TASK on r²SCAN geometries predicts that AlP (space group F-43m) doped with 3.8×10²⁰ cm⁻³ Mg occupying 1.56% of the Al sublattice (periodic neutral impurities, r2SCAN lattice of the undoped host, spin-orbit coupling neglected) (remark: the same calculation in HSE06 missed its lab check) has a hole optical mass from rigid-band filling of the pure host to the same carrier concentration of 0.618 mₑ and an unscreened intraband plasma energy ħω_p of the dopant-free host with the Fermi level rigidly shifted to the same hole density of 0.921 eV.

r²SCAN gives a La-for-Al substitution (La_Al) in OsAl [Pm3̄m] (remark: not checked against measurements) a dissolution energy of La with elemental bulk La and Al as reference states of 4.10 eV.